Calculated properties

At the DFT (r2SCAN) level, As substitution for Si at the (112)[1-10] symmetric tilt GB in C11b-type MoSi2 (solute at the Si site with the most free volume, 1 atom per 0.82 nm²) (remark: not checked against measurements) shows a segregation energy from a substitutional site in bulk MoSi2 (negative if bound) of -0.37 eV.